According to r2SCAN+rVV10, monoclinic Os2O3F7 (space group #14) has an energy of formation of -1.67 eV per atom.